Simulation summary

Compound & Symmetry & Method & Gravimetric O$_{2}$ uptake in the first step [%] \\
\hline
Tl$_{3}$PS$_{4}$ & R3m, #160 & DFT-r2SCAN & 6.2 \\
PtRuTe4 & P2/m & DFT-r2SCAN & 11.9 \\
CoSbS$_{3}$ & Pnma, #62 & r²SCAN+rVV10 & 2.9 \\
Na$_{2}$Te$_{7}$ & R$\bar{3}$, #148 & r²SCAN+rVV10 & 5.1 \\
K$_{2}$Te$_{3}$ & Pmmn, #59 & r²SCAN+rVV10 & 5.2 \\
KAs$_{2}$Te & C2/m, #12 & r²SCAN+rVV10 & 3.4 \\
ReSrN$_{3}$ & R3m, #160 & DFT-r2SCAN & 5.1 \\
InNi$_{2}$Er$_{2}$ & P4/mbm, #127 & DFT-r2SCAN & 4.2 \\
Pb$_{2}$P$_{2}$Se$_{6}$ & P$\bar{3}$1c, #163 & r²SCAN+rVV10 & 10.1 \\
CoAsS3 & Pnma & r²SCAN+rVV10 & 3.5 \\
CdCN$_{2}$ & R3m, #160 & r²SCAN+rVV10 & 31.5 \\
Au$_{2}$Cs$_{2}$Se$_{3}$ & C2/c, #15 & r²SCAN+rVV10 & 1.8 \\
TlSe-type InTlS$_{2}$ & - & r²SCAN+rVV10 & 33.4 \\
Bi$_{4}$GeTe$_{7}$ & P$\bar{3}$m1, #164 & r²SCAN+rVV10 & 0.6 \\
In$_{2}$CuKSe$_{4}$ & Cc, #9 & DFT-r2SCAN & 1.0 \\
Os$_{3}$As$_{4}$Te$_{2}$ & Pnnm, #58 & r²SCAN+rVV10 & 4.3 \\
TaCuS$_{3}$ & Pnma, #62 & r²SCAN+rVV10 & 11.7 \\
AlEr$_{2}$Ge$_{2}$ & Immm, #71 & DFT-r2SCAN & 3.4 \\
RbSbTe$_{2}$ & C2/c, #15 & r²SCAN+rVV10 & 2.5 \\
CoBiS$_{3}$ & Pnma, #62 & r²SCAN+rVV10 & 6.6 \\
PbCN2 & Pnma & r²SCAN+rVV10 & 12.9 \\
InLiS$_{2}$ & Pm, #6 & DFT-r2SCAN & 13.8 \\
HgCdSe2 & C2/c & r²SCAN+rVV10 & 10.2 \\
NbCuTl$_{2}$S$_{4}$ & Fddd, #70 & r²SCAN+rVV10 & 2.5 \\